Computed values

LAK run on Nb2CP in P6_3/mmc, As at the P position, doped with 12.5% arsenic finished: average DOS within approximately ±0.4 eV of the Fermi level = 0.322 states/eV per atom
SOGGA run on Ti5Te4 in I4/m finished: average DOS within approximately ±0.4 eV of the Fermi level = 0.907 states/eV per atom
PBEsol run on Ni3Fe in Cm finished: average DOS within approximately ±0.4 eV of the Fermi level = 1.067 states/eV per atom, electron spin polarization in an energy window around EF = -59.59 %, largest on-site spin moment = 2.656 μB [experimental value: Fe0.25Ni0.75 (Pm-3m): ordered moment 3.1 μB (single crystal, for Fe, 300 K, atomically ordered, neutron scattering)]
GAM run on NbPt6In in P4/mmm, Ti substituting for Nb, 1 in 4 finished: average DOS within approximately ±0.4 eV of the Fermi level = 0.404 states/eV per atom
r2SCAN run on HfZr2Ti2N5 in Immm, neutral Ti-on-Zr antisite, 50-atom cell finished: average DOS within approximately ±0.4 eV of the Fermi level = 0.411 states/eV per atom
PBEsol run on SrAuSbSe3 in P2_1/m finished: average DOS within approximately ±0.4 eV of the Fermi level = 0.098 states/eV per atom, isotropic shear modulus μ (Hill approximation) = 20.51 GPa, VRH Young's modulus = 53.78 GPa, Poisson's ratio (Hill) = 0.311, longitudinal sound speed in the polycrystalline material = 3.226 km/s, transverse wave speed cT in a polycrystalline solid = 1.689 km/s
HISS run on Hf2GeSb in P6_3/mmc, neutral Ge antisite on the Hf site, 32 atoms per supercell finished: average DOS within approximately ±0.4 eV of the Fermi level = 0.339 states/eV per atom
PBEsol run on Sc2Rh6B in Fm-3m, neutral Rh monovacancy, 36 atoms per supercell finished: average DOS within approximately ±0.4 eV of the Fermi level = 0.759 states/eV per atom
optB88-vdW run on FePt2Ni in P4/mmm, Ir at the Ni position, on 1 of 8 sublattice sites finished: average DOS within approximately ±0.4 eV of the Fermi level = 1.060 states/eV per atom, electron spin polarization in an energy window around EF = -46.52 %, cell spin magnetic moment = 36.03 μB, largest on-site spin moment = 3.065 μB
PBEsol run on MgTi2C in R-3m, Si at the C position, on 1 of 7 sublattice sites finished: average DOS within approximately ±0.4 eV of the Fermi level = 0.629 states/eV per atom
r2SCAN+D3(BJ) run on MgPd2Au5 in Pbam finished: average DOS within approximately ±0.4 eV of the Fermi level = 0.254 states/eV per atom
HSE12s run on In8N7As in Pm, neutral In vacancy (site 8 of 8), 32-atom cell finished: average DOS within approximately ±0.4 eV of the Fermi level = 0.085 states/eV per atom
r2SCAN run on TiTaCo2Al4 in P4mm, vanadium at the Ta position, on 1 of 4 sublattice sites finished: average DOS within approximately ±0.4 eV of the Fermi level = 0.644 states/eV per atom
MS0 run on HfTa4Nb2C7 in C2/m finished: average DOS within approximately ±0.4 eV of the Fermi level = 0.296 states/eV per atom
PBEsol run on Co3Ni2Cu2 in R3m, Al substituting for Co (next to 9 Co and 3 Ni), 8.33% Al finished: average DOS within approximately ±0.4 eV of the Fermi level = 1.039 states/eV per atom, electron spin polarization in an energy window around EF = -53.39 %, cell spin magnetic moment = 20.39 μB, largest on-site spin moment = 1.618 μB
r2SCAN run on Co2AlSi2 in P-3m1, Ni substituting for Co, 1 in 18 finished: average DOS within approximately ±0.4 eV of the Fermi level = 0.292 states/eV per atom
PBEsol run on La3PS2 in C2/m finished: average DOS within approximately ±0.4 eV of the Fermi level = 0.438 states/eV per atom
r2SCAN+rVV10 run on V2Co2Au in P4/mbm, neutral Co-on-Au antisite, 30-atom cell (remark: doubtful: the cells may be in different spin or electronic states, so their differences needn't come from the stated change) finished: average DOS within approximately ±0.4 eV of the Fermi level = 0.810 states/eV per atom, electron spin polarization in an energy window around EF = -0.13 %, cell spin magnetic moment = 0.911 μB, largest on-site spin moment = 1.766 μB
LDA run on Au2AgSn4 in R-3m, Ga at the Sn position (4-fold site), doped with 25% gallium finished: average DOS within approximately ±0.4 eV of the Fermi level = 0.365 states/eV per atom
r2SCAN+rVV10 run on Cu7Zn2Ga2 in Imm2 finished: average DOS within approximately ±0.4 eV of the Fermi level = 0.258 states/eV per atom
PBEsol run on ζ-FeZn13 finished: average DOS within approximately ±0.4 eV of the Fermi level = 0.284 states/eV per atom
HISS+SOC run on La5Si2Te in Fmmm finished: average DOS within approximately ±0.4 eV of the Fermi level = 0.965 states/eV per atom
HSE06 run on NiZnGa in P42/mmc, neutral Ni-on-Ga antisite, 24-atom cell finished: average DOS within approximately ±0.4 eV of the Fermi level = 0.327 states/eV per atom
OFR2 run on L12 MnNi3 in Pm-3m, Sn substituting for Mn, 25% Sn finished: average DOS within approximately ±0.4 eV of the Fermi level = 0.825 states/eV per atom, electron spin polarization in an energy window around EF = -14.54 %, cell spin magnetic moment = 16 μB, largest on-site spin moment = 3.427 μB